At the PET-OMAD-S (machine-learned potential) level, YCu2Al3 intermetallic [P6/mmm, hexagonal] shows a lowest optical phonon at the zone centre (negative if imaginary) of 124.2 cm⁻¹.